First-principles data

PtTe<sub>2</sub> [P6<sub>3</sub>mc], nanosheet, 3 ML; HISS+SOC; average DOS within approximately ±0.2 eV of the Fermi level: 0.195 states/eV per atom
PrB<sub>4</sub> [P4/mbm]; GGA-PBEsol; ΔE<sub>f</sub>: -0.6 eV per atom
YPdZn [P31m]; GGA-PBEsol; average DOS within approximately ±0.4 eV of the Fermi level: 0.644 states/eV per atom
Al3InGa4P6Sb2 [Pm]; GGA-PBEsol; mean atomic volume: 23 Å³/atom
SrMgPd<sub>2</sub>Ga(100) surface [I-4m2], slab thickness = 8.4 Å; r2SCAN meta-GGA; work function Φ: 3.6 eV
Y<sub>3</sub>Zn<sub>2</sub>Ga<sub>4</sub> [C2/m], Zr substituting for Y (Zr<sub>Y</sub>) (site 2 of 2), sublattice concentration 1/9; GGA-PBEsol; average DOS within approximately ±0.4 eV of the Fermi level: 0.485 states/eV per atom
Zr<sub>2</sub>Si<sub>2</sub>TeSe [P4mm]; OFR2; average DOS within approximately ±0.4 eV of the Fermi level: 0.195 states/eV per atom
Ba<sub>2</sub>Pd<sub>4</sub>Sn<sub>3</sub>Bi [P-4m2], Mg substituting for Sn (Mg<sub>Sn</sub>) (4-fold site), sublattice concentration 1/9; BEEF-vdW; average DOS within approximately ±0.4 eV of the Fermi level: 0.536 states/eV per atom
LaLuO<sub>3</sub>(11-20) surface [P3m1], slab thickness = 3.7 Å; r2SCAN meta-GGA; ionization potential: 4.7 eV
K2IrBr6 [Fm-3m], neutral Br vacancy, 36-atom cell, from the pure elements; PET-OMat-S (machine-learned potential); formation enthalpy: 1.1 eV
Mg<sub>2</sub>Cu<sub>3</sub>P [P6<sub>3</sub>/mmc], Au substituting for Mg (Au<sub>Mg</sub>), sublattice concentration 1/12; r2SCAN meta-GGA; substitution energy: 0.1 eV
Mg<sub>4</sub>La<sub>2</sub>NiAu(110) surface [Amm2], slab thickness = 9.7 Å; GGA-PBEsol; work function Φ: 3.5 eV
ordered Sn<sub>0.75</sub>Ge<sub>0.25</sub>O [P1]; HSE06 hybrid DFT; calculated VBM–CBM gap: 2.3 eV
stannite Cu2HgSnSe4 [I-42m], Ti substituting for Cu, 1 in 8; r2SCAN+rVV10 (remark: doubtful: it includes the strain energy of another functional's geometry); substitution energy: -0.3 eV
Hg3S2Se [Cc], (010) surface, 19.0 Å film; vdW-DF2 (remark: doubtful: it includes the strain energy of another functional's geometry); surface formation energy: 0.3 J/m²
MnAu<sub>14</sub>Ge [Amm2], neutral Au interstitial (Au<sub>i</sub>), 32-atom supercell, elemental reference states; r2SCAN meta-GGA; formation enthalpy: 1.6 eV
Nb<sub>8</sub>W<sub>2</sub>Mo(100) surface [C2/m], slab thickness = 11.5 Å; r2SCAN meta-GGA; average DOS within approximately ±0.2 eV of the Fermi level: 0.915 states/eV per atom
In<sub>6</sub>AlGa<sub>3</sub>P<sub>10</sub> [C2]; GGA-PBEsol (remark: doubtful: it relaxed to a cell whose proportions differ from the given one's by over 8%); m<sub>h</sub>* (harmonic average over directions): 0.176 m₀; ΔH<sub>mix</sub> relative to In<sub>3</sub>Ga<sub>2</sub>P<sub>5</sub> (I-4m2) and In<sub>3</sub>Al<sub>2</sub>P<sub>5</sub> (I-4m2): 0.767 meV atom⁻¹
CaPtAl<sub>2</sub>, (11-20)-oriented film, film thickness ~9 Å, plane indexed on the ordered lattice, In replacing the outermost Al atoms; GGA-PBEsol; work function Φ: 3.8 eV
zinc-blende BeS; GGA-PBEsol; mean atomic volume: 14 Å³/atom
Nb<sub>3</sub>N<sub>2</sub> [R-3c]; PET-MAD-S 1.6 (machine-learned potential); mean atomic volume: 12 Å³/atom
MgY<sub>5</sub>Sc<sub>4</sub>(101) surface [P4/mmm], slab thickness = 10.2 Å; SG4 (remark: doubtful: it includes the strain energy of another functional's geometry); surface formation energy: 1.2 J/m²
Sc<sub>3</sub>Ru<sub>2</sub>NiSn<sub>3</sub>(10-10) surface [P-62m], slab thickness = 12.8 Å; GGA-PBEsol; average DOS within approximately ±0.2 eV of the Fermi level: 0.821 states/eV per atom
InGa<sub>4</sub>As<sub>2</sub>Sb<sub>3</sub> [R3m]; r2SCAN+SOC; average DOS within approximately ±0.4 eV of the Fermi level: 0.024 states/eV per atom
W<sub>2</sub>IrRh(100) surface [I4/mmm], slab thickness = 7.7 Å; r2SCAN+D3(BJ); work function Φ: 4.8 eV
ordered Zr<sub>0.5</sub>Ti<sub>0.5</sub>N(001) surface [I4<sub>1</sub>/amd], slab thickness = 6.6 Å; HSE06 hybrid DFT (remark: doubtful: it includes the strain energy of another functional's geometry); surface formation energy: 1.4 J/m²
IrCo<sub>2</sub>Al<sub>4</sub>(0001) surface [R-3m], slab thickness = 19.4 Å; GGA-PBEsol; calculated VBM–CBM gap: 0.0 eV
Nb<sub>5</sub>Si<sub>3</sub> [Fmmm], Ga substituting for Si (Ga<sub>Si</sub>) (9-fold site), sublattice concentration 1/12; r2SCAN+SOC (remark: doubtful: it includes the strain energy of another functional's geometry); substitution energy: 0.8 eV
MoRu<sub>2</sub>Ni, (100)-oriented film, approximately 8 Å in thickness, {11-20}-oriented with respect to the parent hexagonal axes; optB88-vdW; calculated VBM–CBM gap: 0.0 eV
Sc<sub>2</sub>Ir<sub>5</sub>P<sub>2</sub> [P4/mmm], neutral Ir interstitial (Ir<sub>i</sub>), 36-atom supercell, elemental reference states; r2SCAN meta-GGA (remark: doubtful); formation enthalpy: 4.1 eV
thoreaulite (Ta<sub>2</sub>SnO<sub>6</sub>), vanadium substituting for Ta, 25% V-doped; HSE06 hybrid DFT; calculated max. energy gap near E<sub>F</sub>: 2.082 eV; calculated highest occupied to lowest unoccupied eigenvalue gap: 2.082 eV
BeAl<sub>2</sub>SiN<sub>4</sub> [I-42m], Pb substituting for Al (Pb<sub>Al</sub>), sublattice concentration 1/16; r2SCAN meta-GGA; total spin magnetic moment of the cell: 1 Bohr magnetons; highest spin moment of any atom: 0.164 Bohr magnetons